Calculated properties

compound	system	theory	remark	shift of the vacuum level from the unmodified surface, relative to the potential deep in the slab [eV]
La$_2$O$_3$ (0001) facet (hexagonal phase, hydroxylated with OH, rearranged) with F in place of OH at an areal density of 2.5 nm⁻²	1.20 nm² surface cell	RPBE//r²SCAN+rVV10	-	-0.08
previously adsorbate-free ($\bar{1}$11) face of monoclinic-phase HfO$_2$ in which 1.5 oxygen atoms per nm² have been exchanged for sulfur	1.31 nm² surface cell	rev-vdW-DF2//r²SCAN+rVV10	-	0.43
hydroxylated β-Ga$_2$O$_3$(010) (5.8 terminal and 5.8 bridging OH/nm²) after adsorption of 2.9 HCl/nm²	1.37 nm² surface cell	rev-vdW-DF2//r²SCAN+rVV10	-	0.40
initially bare Si0.5Ge0.5(100), with buckled dimers (p(2×2)), after adsorbing 9.8 Br per nm²	1.23 nm² surface cell	r²SCAN+rVV10	a rebuilt layer, which a real surface needn't reach; one random arrangement of the alloy; this method missed its lab check on level shifts	0.13
rearranged F-bearing amorphous SiO$_2$ surface in which 2.1 O atoms per nm² have each been replaced by 2 F	1.45 nm² surface cell	rev-vdW-DF2//r²SCAN+rVV10	one patch of a glass that a learned potential made	0.05
m-ZrO$_2$($\bar{1}$11), initially bare, θ(HCl) = 6.8 nm⁻²	1.33 nm² surface cell	r²SCAN+rVV10	a rebuilt layer, which a real surface needn't reach	1.62
HBr/anatase-TiO$_2$(101) (coverage 5.2 nm⁻², clean starting surface)	1.16 nm² surface cell	HSE06//r²SCAN+rVV10	-	0.93
4H-SiC(0001), with one H on each top Si atom, after adsorbing 2.0 HCl per nm²	0.98 nm² surface cell	rev-vdW-DF2//r²SCAN+rVV10	a rebuilt layer, which a real surface needn't reach; on the hexagonally stacked one of this polytype's two terraces; r2SCAN+rVV10 missed its lab check on level shifts	0.17
hydroxylated (0001) surface of wurtzite ZnO with 5.6 nm⁻² bridging OH, after Br-for-OH exchange of 3.7 nm⁻²	1.08 nm² surface cell	HSE06//r²SCAN+rVV10	the polar slab has an unscreened field	2.49
fluorinated rutile SnO2(110), with 4.7 terminal F and 4.7 bridging F per nm², after replacing 0.8 O per nm² by 2 F each	1.29 nm² cell	RPBE//r²SCAN+rVV10	a rebuilt layer, which a real surface needn't reach; sensitive to the slab's thickness	-0.28
initially bare amorphous InGaZnO4, after replacing 6.0 O per nm² by 2 Br each	1.16 nm² cell	HSE06//r²SCAN+rVV10	a rebuilt layer, which a real surface needn't reach; one patch of a glass that a learned potential made	0.66
AlN(10$\bar{1}$0) slab, initially bare, with Cl surface coverage of 8.6 atoms per square nanometre	0.93 nm² surface cell	rev-vdW-DF2//r²SCAN+rVV10	a rebuilt layer, which a real surface needn't reach	2.09